crystal; system; theory; remark; result
reaction Ru(cymene)(tmm)* → Ru(cyclo[C(C(CH3)2)CHCHC(CH3)CHCH])(tmm)* + H* on Ru(0001) precovered with 7.5 CO per nm²; 1.59 nm² cell, cymene: p-cymene, tmm: trimethylenemethane; harmonic transition-state theory on rev-vdW-DF2; "this method missed its lab check on clean surfaces' barriers; the barrier may be far too high, as the path may not begin at the reactant's lowest pose; may be too fast, as any rise to the separated fragments isn't counted"; "200 °C forward rate constant, log10(k/s⁻¹) 4.7; 300 °C forward rate constant, log10(k/s⁻¹) 6.1; 400 °C forward rate constant, log10(k/s⁻¹) 7.1"
surface reaction CH2C_ads → CH2_ads + C_ads over Ir(100); -; harmonic transition-state theory on rev-vdW-DF2; this method missed its lab check on barriers; "200 °C forward rate constant, log10(k/s⁻¹) -1.0; 300 °C forward rate constant, log10(k/s⁻¹) 1.5; 400 °C forward rate constant, log10(k/s⁻¹) 3.2; log10 of the reverse rate constant in s⁻¹ at 300 °C, per site at unit coverages 0.1"
the reaction CH3CH(CH3)OH* → CH3CH(CH2)OH* + H* on Mo(110) precovered with 8.0 Cl per nm²; 1.12 nm² cell; harmonic transition-state theory on r²SCAN+rVV10//rev-vdW-DF2; "the same calculation in rev-vdW-DF2 missed its lab check on clean surfaces' barriers; the layer rearranges into a higher form than its reference, and a lower one may exist; the barrier may be too high, as the path starts above the reactants' lowest state; may be too fast, as any rise to the separated fragments isn't counted"; "200 °C forward rate constant, log10(k/s⁻¹) -2.5; 300 °C forward rate constant, log10(k/s⁻¹) 0.1; 400 °C forward rate constant, log10(k/s⁻¹) 1.9"
acac ligand transfer from adsorbed Rh(acac)2 to the Rh(100) surface leaving adsorbed Rh(acac); acac: acetylacetonate; harmonic transition-state theory on rev-vdW-DF2; "this method missed its lab check on barriers; DFT didn't follow the whole path"; "200 °C forward rate constant, log10(k/s⁻¹) 6.8; 300 °C forward rate constant, log10(k/s⁻¹) 8.1; 400 °C forward rate constant, log10(k/s⁻¹) 9.0; log10 of the reverse rate constant in s⁻¹ at 300 °C, per site at unit coverages 5.6"
the reaction CH3N(CH3)CHCH2* → N(CH3)2* + CH2CH* on Al-terminated NiAl(100); -; harmonic transition-state theory on optB88-vdW//rev-vdW-DF2; the same calculation in rev-vdW-DF2 missed its lab check on barriers; "200 °C forward rate constant, log10(k/s⁻¹) 5.4; 300 °C forward rate constant, log10(k/s⁻¹) 6.9; 400 °C forward rate constant, log10(k/s⁻¹) 8.1; log10 of the reverse rate constant in s⁻¹ at 300 °C, per site at unit coverages 0.8; reactive sticking coefficient at 300 °C (log10) 0.0"
reaction SiClF2* → SiClF* + F* on Si-terminated ZrSi2(021) (axes c < a < b); -; harmonic transition-state theory on RPBE//rev-vdW-DF2; -; "200 °C forward rate constant, log10(k/s⁻¹) -0.5; 300 °C forward rate constant, log10(k/s⁻¹) 1.7; 400 °C forward rate constant, log10(k/s⁻¹) 3.3; log10 of the reverse rate constant in s⁻¹ at 300 °C, per site at unit coverages 0.9"
Ru(cyclo[C(CH2CH2)CHCHCHCH])* → Ru* + cyclo[C(CH2CH2)CHCHCHCH]* on Al/Ru-terminated RuAl(110); -; harmonic transition-state theory on RPBE//rev-vdW-DF2; "the saddle has no imaginary mode on a rigid slab; a much lower path may exist; DFT didn't follow the whole path"; "200 °C forward rate constant, log10(k/s⁻¹) -4.3; 300 °C forward rate constant, log10(k/s⁻¹) -1.2; 400 °C forward rate constant, log10(k/s⁻¹) 1.0; log10 of the reverse rate constant in s⁻¹ at 300 °C, per site at unit coverages 7.3"
dissociation of Co(CO)4* into Co(CO)3* and CO* on the Si-terminated CoSi2(111) slab precovered by CH3 at 5.4 per nm²; 1.12 nm² surface supercell; harmonic transition-state theory on optB88-vdW//rev-vdW-DF2; "the same calculation in rev-vdW-DF2 missed its lab check on clean surfaces' barriers; the surface itself rearranges; only an estimate, as no saddle converged; may be too fast, as any rise to the separated fragments isn't counted"; "200 °C forward rate constant, log10(k/s⁻¹) 9.0; 300 °C forward rate constant, log10(k/s⁻¹) 9.7; 400 °C forward rate constant, log10(k/s⁻¹) 10.2"
reaction Si2Cl6* → SiCl2SiCl3* + Cl* on Si-terminated IrSi(011) (axes b < a < c) precovered with 2.5 CH2CHCH2 per nm²; 1.57 nm² surface supercell; harmonic transition-state theory on RPBE//rev-vdW-DF2; "the barrier may be too high, as the path starts above the reactants' lowest state; may be too fast, as any rise to the separated fragments isn't counted; the reactant is unbound in this method, so this means little"; "200 °C forward rate constant, log10(k/s⁻¹) -7.1; 300 °C forward rate constant, log10(k/s⁻¹) -3.7; 400 °C forward rate constant, log10(k/s⁻¹) -1.3"
Al(C2H5)3* → Al(C2H5)2* + C2H5* on the Al/Cu-terminated θ-CuAl2(101) surface; -; harmonic transition-state theory on rev-vdW-DF2; "this method missed its lab check on barriers; it probably has a faster way to split; no saddle, as the path falls straight to the products"; "200 °C forward rate constant, log10(k/s⁻¹) 11.2; 300 °C forward rate constant, log10(k/s⁻¹) 11.3; 400 °C forward rate constant, log10(k/s⁻¹) 11.4; log10 of the reverse rate constant in s⁻¹ at 300 °C, per site at unit coverages 7.7; reactive sticking coefficient at 300 °C (log10) 0.0"
reaction Al(N(CH3)2)2(hfac)* → Al(N(CH3)2)2* + hfac* on Al/Cu-terminated η2-CuAl(001) (axes b < c < a); hfac: hexafluoroacetylacetonate; harmonic transition-state theory on rev-vdW-DF2; "this method missed its lab check on barriers; the barrier may be too low, as DFT didn't follow the whole path"; "200 °C forward rate constant, log10(k/s⁻¹) 4.1; 300 °C forward rate constant, log10(k/s⁻¹) 5.6; 400 °C forward rate constant, log10(k/s⁻¹) 6.7; log10 of the reverse rate constant in s⁻¹ at 300 °C, per site at unit coverages 7.0; reactive sticking coefficient at 300 °C (log10) 0.0"
the reaction PtO(MeCp)* → Pt(MeCp)* + O* on Pt(111); -; harmonic transition-state theory on r²SCAN+rVV10//rev-vdW-DF2; "the same calculation in rev-vdW-DF2 missed its lab check on barriers; an adsorbate's ring lies on the surface, and has nearly left its metal"; "200 °C forward rate constant, log10(k/s⁻¹) 10.5; 300 °C forward rate constant, log10(k/s⁻¹) 11.1; 400 °C forward rate constant, log10(k/s⁻¹) 11.4"
dissociation of adsorbed CH3Br into CH3* and Br* on Si-terminated Mo5Si3(110); -; harmonic transition-state theory on optB88-vdW//rev-vdW-DF2; the same calculation in rev-vdW-DF2 missed its lab check on barriers; "200 °C forward rate constant, log10(k/s⁻¹) 11.4; 300 °C forward rate constant, log10(k/s⁻¹) 11.9; 400 °C forward rate constant, log10(k/s⁻¹) 12.2; log10 of the reverse rate constant in s⁻¹ at 300 °C, per site at unit coverages -3.6; reactive sticking coefficient at 300 °C (log10) 0.0"
reaction HfCpCl3* → Hf(cyclo[CCHCHCHCH])Cl3* + H* on Hf/N-terminated HfN(100); -; harmonic transition-state theory on RPBE//rev-vdW-DF2; -; "200 °C forward rate constant, log10(k/s⁻¹) 2.5; 300 °C forward rate constant, log10(k/s⁻¹) 4.2; 400 °C forward rate constant, log10(k/s⁻¹) 5.5; log10 of the reverse rate constant in s⁻¹ at 300 °C, per site at unit coverages -2.2; reactive sticking coefficient at 300 °C (log10) -2.8"